{"compound": "a free-standing (110) film of 3 cation layers cut from non-polar orthorhombic (Pbcn) Hf0.5Zr0.5O2", "system": "indexed on a 5.0 × 5.7 × 5.2 Å cell, Hf and Zr in alternate planes, bare", "method": "one-shot HSE06 on r2SCAN+rVV10 orbitals and geometries", "remark": "not checked against measurements; the k-mesh can miss a band edge", "mean electron affinity χ of the two faces, referenced to the bulk conduction band minimum [eV]": 1.28}
{"compound": "freestanding (111)-oriented monoclinic HfO2 (P21/c) thin film with a thickness of 5 cation layers", "system": "at +1.5% biaxial strain, bare", "method": "r2SCAN+rVV10", "remark": "not checked against measurements; the k-mesh can miss a band edge", "mean electron affinity χ of the two faces, referenced to the bulk conduction band minimum [eV]": 2.76}
{"compound": "a free-standing (110) film of 6 cation layers cut from tetragonal (P42/nmc) ZrO2", "system": "indexed on a 3.6 × 3.6 × 5.2 Å cell, with 1 × (O added as a peroxide) on each face per 26 Å² cell", "method": "one-shot HSE06 on r2SCAN+rVV10 orbitals and geometries", "remark": "not checked against measurements; it may have no barrier to the lower form; only metastable; the k-mesh can miss a band edge", "mean electron affinity χ of the two faces, referenced to the bulk conduction band minimum [eV]": 3.02}
{"compound": "a free-standing (100) film of 8 cation layers cut from anatase (I41/amd) TiO2", "system": "2×1 cell, with 2 NH3 taken up on each face per 72 Å² cell", "method": "r2SCAN+rVV10", "remark": "not checked against measurements; sensitive to the arrangement of H; the k-mesh can miss a band edge", "mean electron affinity χ of the two faces, referenced to the bulk conduction band minimum [eV]": 3.60}
{"compound": "free-standing α-PbO2-type (Pbcn) SnO2(110) slab with 4 cation layers", "system": "indexed on a 4.7 × 5.7 × 5.2 Å cell, bare", "method": "r2SCAN+rVV10", "remark": "not checked against measurements; the k-mesh can miss a band edge", "mean electron affinity χ of the two faces, referenced to the bulk conduction band minimum [eV]": 5.81}